Relaxed structures from a DFT study of O on P's site next to interstitial H in InP (F-43m)

They can include metastable forms, forms that only their symmetry keeps from distorting, and reference structures, such as a clean host or a free molecule. Many lattices were held, and may come from another functional. Learned potentials proposed many of the starting structures, and made any amorphous part.

A supercell with the defect (1 H, 32 In, 1 O and 31 P atoms, charge +2), relaxed in r2SCAN:
65
Lattice="0 0 11.8134 0 11.8135 0 -11.8135 0 0" pbc="T T T"
In -2.941 2.935 0.035
In -11.806 5.88 0.007
In -5.926 5.903 0.015
In -2.963 8.875 0.033
In -11.801 11.802 0.01
In -5.917 11.811 0.008
P -10.337 1.476 1.476
P -4.435 1.475 1.485
P -7.374 4.396 1.471
P -1.475 4.429 1.478
P -10.333 7.37 1.463
P -4.429 7.365 1.481
P -7.386 10.33 1.475
P -1.486 10.355 1.489
In -8.853 0.005 2.941
In -0.009 2.951 2.927
In -8.822 5.914 2.913
In -2.965 5.881 2.941
In -11.8 8.881 2.911
In -5.906 8.862 2.939
In -2.961 0.022 2.969
In -5.881 2.949 2.984
P -7.382 1.476 4.43
P -1.436 1.482 4.448
P -10.303 4.397 4.405
P -7.371 7.376 4.423
P -1.518 7.414 4.4
P -10.32 10.32 4.414
P -4.436 10.341 4.422
P -4.368 4.416 4.494
In -11.525 6.204 5.61
In -2.952 2.848 5.939
In -8.832 2.95 5.918
In -5.918 5.887 5.89
In -8.823 8.882 5.891
In -2.949 8.912 5.907
In -11.793 11.781 5.886
In -5.919 11.807 5.895
P -10.345 1.476 7.348
P -4.452 7.411 7.336
P -4.448 1.44 7.418
P -7.377 4.429 7.383
P -10.308 7.406 7.42
P -7.392 10.353 7.39
P -1.477 10.356 7.383
O -1.756 3.748 7.683
H -2.426 3.531 8.354
In -0.009 8.905 8.847
In -8.875 0.014 8.871
In -0.02 2.838 8.863
In -5.941 2.936 8.851
In -8.852 5.875 8.864
In -5.944 8.873 8.871
In -2.978 11.774 8.885
In -3.182 6.158 9.08
P -7.389 1.473 10.343
P -10.396 4.415 10.279
P -4.428 4.386 10.343
P -7.391 7.362 10.335
P -10.334 10.333 10.339
P -1.506 1.439 10.359
P -1.436 7.404 10.357
P -4.447 10.311 10.356
In -8.889 2.946 11.788
In -8.856 8.858 11.808

A supercell with the defect (1 H, 32 In, 1 O and 31 P atoms, charge +2), relaxed in HSE06:
65
Lattice="0 0 11.8134 0 11.8135 0 -11.8135 0 0" pbc="T T T"
In -5.922 0.001 0.012
In -2.937 2.935 0.034
In -11.809 5.874 0.004
In -5.934 5.904 0.025
In -2.97 8.885 0.046
In -11.801 11.801 0.013
P -10.336 1.476 1.476
P -4.434 1.476 1.483
P -7.377 4.394 1.474
P -1.477 4.429 1.48
P -10.335 7.366 1.46
P -4.433 7.366 1.488
P -7.387 10.329 1.476
P -1.484 10.356 1.491
In -8.85 0.005 2.942
In -0.007 2.951 2.926
In -8.822 5.914 2.913
In -2.965 5.879 2.946
In -11.798 8.879 2.908
In -5.909 8.863 2.946
In -2.963 0.017 2.966
In -5.876 2.95 2.984
P -7.38 1.478 4.429
P -1.431 1.467 4.436
P -10.303 4.398 4.404
P -7.37 7.372 4.427
P -1.516 7.416 4.4
P -10.318 10.316 4.411
P -4.435 10.341 4.426
P -4.36 4.408 4.499
In -11.52 6.208 5.606
In -2.942 2.82 5.93
In -8.83 2.948 5.916
In -5.915 5.878 5.892
In -8.823 8.879 5.892
In -2.945 8.913 5.911
In -11.789 11.775 5.884
In -5.918 11.808 5.897
P -10.334 1.464 7.343
P -4.467 7.425 7.337
P -4.449 1.439 7.421
P -7.38 4.43 7.384
P -10.312 7.408 7.42
P -7.398 10.357 7.386
P -1.479 10.36 7.386
O -1.702 3.682 7.627
H -2.383 3.593 8.31
In -5.941 2.937 8.848
In -0.013 8.907 8.849
In -8.873 0.01 8.872
In -0.013 2.814 8.856
In -8.856 5.874 8.865
In -5.959 8.883 8.87
In -2.982 11.774 8.891
In -3.241 6.226 9.136
P -7.391 1.476 10.342
P -10.402 4.408 10.273
P -4.433 4.39 10.346
P -7.394 7.361 10.335
P -10.335 10.333 10.34
P -1.506 1.436 10.361
P -1.44 7.419 10.371
P -4.455 10.312 10.359
In -8.891 2.948 11.788
In -8.857 8.856 11.808

A supercell with the defect (1 H, 32 In, 1 O and 31 P atoms, charge +2), relaxed in PBEsol:
65
Lattice="0 0 11.8134 0 11.8135 0 -11.8135 0 0" pbc="T T T"
In -5.918 -0.001 0.008
In -2.939 2.933 0.036
In -11.804 5.879 0.005
In -5.926 5.904 0.013
In -2.962 8.874 0.033
In -11.797 11.797 0.015
P -10.336 1.477 1.477
P -4.436 1.476 1.486
P -7.372 4.395 1.47
P -1.474 4.43 1.476
P -10.33 7.374 1.458
P -4.428 7.365 1.48
P -7.384 10.331 1.475
P -1.487 10.357 1.489
In -8.849 0.007 2.94
In -0.008 2.953 2.926
In -8.82 5.918 2.908
In -2.964 5.88 2.941
In -11.794 8.885 2.908
In -5.901 8.863 2.938
In -2.96 0.025 2.971
In -5.877 2.952 2.986
P -7.382 1.48 4.429
P -1.435 1.483 4.448
P -10.297 4.4 4.396
P -7.371 7.382 4.417
P -1.518 7.423 4.39
P -10.317 10.325 4.411
P -4.435 10.343 4.421
P -4.365 4.416 4.495
In -11.51 6.223 5.593
In -2.953 2.842 5.947
In -8.831 2.954 5.917
In -5.918 5.892 5.884
In -8.821 8.886 5.889
In -2.946 8.914 5.906
In -11.791 11.782 5.886
In -5.922 11.806 5.893
P -10.343 1.477 7.346
P -4.455 7.416 7.333
P -4.453 1.433 7.422
P -7.374 4.432 7.38
P -10.302 7.415 7.419
P -7.393 10.356 7.391
P -1.477 10.359 7.382
O -1.776 3.725 7.709
H -2.453 3.491 8.388
In -5.944 2.934 8.849
In -0.012 8.905 8.847
In -8.878 0.015 8.871
In -0.026 2.832 8.866
In -8.853 5.872 8.86
In -5.942 8.873 8.871
In -2.979 11.771 8.888
In -3.188 6.156 9.08
P -7.392 1.473 10.344
P -10.395 4.412 10.277
P -4.432 4.38 10.345
P -7.392 7.361 10.331
P -10.333 10.332 10.339
P -1.508 1.43 10.365
P -1.436 7.405 10.359
P -4.449 10.311 10.359
In -8.889 2.947 11.789
In -8.849 8.859 11.805

A supercell with the defect (1 H, 32 In, 1 O and 31 P atoms, charge +2), relaxed in RPBE:
65
Lattice="0 0 11.8134 0 11.8135 0 -11.8135 0 0" pbc="T T T"
In -2.964 2.936 0.038
In -11.805 5.908 0.012
In -5.918 5.909 0.003
In -11.807 11.803 0.006
In -5.913 11.803 0.006
P -10.343 1.475 1.477
P -4.437 1.463 1.495
P -7.373 4.404 1.468
P -1.472 4.429 1.465
P -10.328 7.384 1.471
P -4.43 7.377 1.471
P -7.385 10.331 1.477
P -1.497 10.342 1.469
In -8.852 0.008 2.941
In -0.013 2.955 2.925
In -8.826 5.913 2.917
In -2.955 5.894 2.917
In -11.8 8.894 2.915
In -5.899 8.869 2.941
In -2.954 0.012 2.973
In -5.893 2.947 2.974
P -7.383 1.476 4.436
P -10.303 4.39 4.407
P -7.379 7.391 4.419
P -1.518 7.414 4.396
P -10.326 10.339 4.422
P -4.43 10.339 4.433
P -1.446 1.501 4.46
P -4.397 4.453 4.456
In -11.529 6.197 5.614
In -3.018 2.884 5.89
In -8.829 2.953 5.925
In -5.925 5.914 5.89
In -8.825 8.895 5.895
In -2.956 8.893 5.917
In -11.804 11.794 5.898
In -5.917 11.807 5.901
P -10.363 1.501 7.359
P -4.441 1.456 7.423
P -7.361 4.426 7.382
P -10.303 7.405 7.42
P -4.403 7.354 7.353
P -7.374 10.343 7.405
P -1.473 10.345 7.381
O -1.898 3.967 7.837
H -2.48 3.412 8.4
In -8.882 0.011 8.866
In -11.808 2.89 8.914
In -5.943 2.935 8.876
In -8.83 5.883 8.853
In -3.023 5.927 8.926
In -5.896 8.836 8.862
In -0.013 8.887 8.855
In -2.966 11.771 8.874
P -7.398 1.462 10.349
P -10.364 4.447 10.303
P -7.383 7.372 10.332
P -1.447 7.352 10.308
P -10.341 10.331 10.336
P -4.438 10.314 10.346
P -1.512 1.457 10.352
P -4.439 4.387 10.353
In -8.883 2.946 11.799
In -2.954 8.838 11.799
In -8.852 8.864 11.803
